| Compound | System | Functional | Remark | Core-level C 1s binding-energy shift (relative to C bonded to H, 2 C and Hf in gaseous Hf(MeCp)2Me(OMe), 1.41, 1.42 and 2.50 Å from its heavy neighbours) [eV] | Initial-state part of the C 1s shift (relative to C bonded to H, 2 C and Hf in gaseous Hf(MeCp)2Me(OMe), 1.41, 1.42 and 2.50 Å from its heavy neighbours) [eV] | Final-state (screening) part of the C 1s shift (relative to C bonded to H, 2 C and Hf in gaseous Hf(MeCp)2Me(OMe), 1.41, 1.42 and 2.50 Å from its heavy neighbours) [eV] |
|---|---|---|---|---|---|---|
| (101) face of alpha-cristobalite SiO₂ carrying 4.9 hydroxyls per square nanometre as single silanols | C atom (in a molecule with no bond to the surface; bonded to H, 2 C and Hf; one of 8 alike) of intact adsorbed Hf(MeCp)2Me(OMe), 0.61 nm⁻² coverage | r²SCAN ΔSCF on r²SCAN+rVV10 geometries | not checked against measurements | 0.13 | 0.62 | -0.49 |